Computed values

formula	symmetry	method	remark	alloy formation enthalpy from the I4/mmm parent compounds CoPt4 and CuPt4 [meV per atom]
CoCuPt8	Cmmm, No. 65	HSE	doubtful	-11.82